Calculated properties

Task: estimate the rev-vdW-DF2 result for CCCC(C)O(a) → CCCCC(a) + O(a) on the Al-terminated (001) face of θ-CuAl2 (remark: this method missed its lab check; the surface itself rearranges).
Answer: intrinsic activation energy of the surface step, from the adsorbed reactant 0.68 eV

Q: What does RPBE//rev-vdW-DF2 give for the reaction AlH3F* → AlH2F* + H* on W(110)?
A: The intrinsic activation energy of the surface step, from the adsorbed reactant is 0.05 eV.

Q: What does optB88-vdW//rev-vdW-DF2 give for the reaction Rh(CH2CHCHCH2)(Cp)* → Rh(Cp)* + CH2CHCHCH2* on Rh(111) (remark: the same calculation in rev-vdW-DF2 missed its lab check; DFT didn't follow the whole path)?
A: The intrinsic activation energy of the surface step, from the adsorbed reactant is 0.53 eV and the transition-state energy referenced to the vapor-phase reactant is -2.27 eV.

Task: estimate the optB88-vdW//rev-vdW-DF2 result for the reaction Ni(CH3N(CH3)CH2C(CH3)O)(dmap)* → Ni(dmap)* + CH3N(CH3)CH2C(CH3)O* on Si-terminated NiSi2(111) (dmap: 1-dimethylamino-2-propoxide) (remark: the same calculation in rev-vdW-DF2 missed its lab check).
Answer: intrinsic activation energy of the surface step, from the adsorbed reactant 0.39 eV